{"formula": "ordered Mg0.6Zn0.4O", "sg": "#166", "xc": "PBEsol", "computed width of the largest electronic gap close to EF [eV]": 2.384, "computed energy separation between the highest filled and lowest empty states [eV]": 2.384}
{"formula": "hcp Co", "sg": "P63/mmc", "case": "(0001) surface, 14.1 Å film", "xc": "PBEsol", "work function Φ [eV]": 4.9, "observed": "work function 5.2 eV (single crystal, (0001) face, angle-resolved photoemission)"}